First-principles data

tetragonal LuY2O4Cl (P4/mmm, tetragonal)
functional: HSE06@PBE
calculated band gap: 3.06 eV